First-principles data

| crystal | space group | case | theory | remark | result |
|---|---|---|---|---|---|
| TiVO<sub>3</sub> | R3c | point defect Mg<sub>V</sub>, substituted fraction x = 1/8 | DFT-r2SCAN | - | total magnetization of the cell 3.001 μ_B; largest atomic spin magnetic moment 2.159 μ_B |
| Ba2AgO6I | R-3 | neutral Ag-on-I antisite, 40-atom cell | DFT-PBEsol | doubtful: the moment doesn't fit the electron count, so bands are partly filled on this k-mesh | total magnetization of the cell 1.806 μ_B; largest atomic spin magnetic moment 0.132 μ_B |
| juangodoyite Na<sub>2</sub>CuC<sub>2</sub>O<sub>6</sub> | - | point defect Ag<sub>Na</sub>, substituted fraction x = 1/8 | DFT (LDA) | - | total magnetization of the cell 1.988 μ_B; largest atomic spin magnetic moment 0.551 μ_B |
| B-Ta2O5 | C2/c | Ce substituting for Ta, 1 in 12 | DFT-PBEsol | doubtful | total magnetization of the cell 0.606 μ_B; largest atomic spin magnetic moment 0.066 μ_B |
| In<sub>2</sub>GaAl<sub>3</sub>N<sub>6</sub> | Pm | point defect Si<sub>N</sub> (site 2 of 6), Si doping level: 8.33% | DFT-r2SCAN | doubtful | total magnetization of the cell 0.500 μ_B; largest atomic spin magnetic moment 0.139 μ_B |
| K<sub>2</sub>AuCoO<sub>4</sub> | Pm | point defect Ni<sub>Co</sub>, substituted fraction x = 1/4 | SOGGA11 | - | total magnetization of the cell 7 μ_B; largest atomic spin magnetic moment 1.538 μ_B |
| NaLa<sub>2</sub>FeO<sub>6</sub> | R-3 | point defect Mn<sub>Fe</sub>, substituted fraction x = 1/4 | mBEEF | - | total magnetization of the cell 11 μ_B; largest atomic spin magnetic moment 2.488 μ_B |
| Ga<sub>2</sub>Al<sub>6</sub>As<sub>5</sub>Sb<sub>3</sub> | Cm | neutral point defect Va<sub>As</sub> (site 3 of 5), periodic cell with 32 atoms | r2SCAN+D4 | doubtful | total magnetization of the cell 0.333 μ_B; largest atomic spin magnetic moment 0.064 μ_B |
| Cs2Ba3Cu2Sb2S10 | P-1 | Sn substituting for Sb, 1 in 4 | r2SCAN+D3(BJ)-ATM | - | total magnetization of the cell 1 μ_B; largest atomic spin magnetic moment 0.147 μ_B |
| Na<sub>2</sub>In<sub>2</sub>GeSe<sub>6</sub> | Cc | neutral point defect Na<sub>In</sub> (site 2 of 2), periodic cell with 44 atoms | DFT-PBEsol | - | total magnetization of the cell 1.911 μ_B; largest atomic spin magnetic moment 0.218 μ_B |
| In<sub>4</sub>Al<sub>3</sub>As<sub>2</sub>Sb<sub>5</sub> | Cm | point defect Pb<sub>In</sub> (site 3 of 4), substituted fraction x = 1/12 | r2SCAN+rVV10 | doubtful | total magnetization of the cell 0.380 μ_B; largest atomic spin magnetic moment 0.052 μ_B |
| zircon-type scandium vanadate | - | point defect Fe<sub>V</sub>, Fe doping level: 25% | PBEsol+SOC | - | total magnetization of the cell 2.999 μ_B; largest atomic spin magnetic moment 2.075 μ_B; largest orbital moment magnitude on any atom 0.017 μ_B |